Computed values

1. La3OsO7 (Cmcm): DFT-r2SCAN electron effective mass mn* (density of states) 2.7 m0, conduction-band effective DOS at 300 K 1.1e+20 per cm³, energy difference from the first conduction band to the next with the same spin 0.00 eV, hole effective mass 15 m0, density of states effective mass of holes 12 m0, valence band effective density of states Nv at 300 K 1.1e+21 per cm³
2. ZnNiGeO4 (P4122): r²SCAN+U electron effective mass mn* (density of states) 0.30 m0, conduction-band effective DOS at 300 K 4.1e+18 per cm³, energy difference from the first conduction band to the next with the same spin 1.39 eV, hole effective mass 4.7 m0, density of states effective mass of holes 7.7 m0, valence band effective density of states Nv at 300 K 5.4e+20 per cm³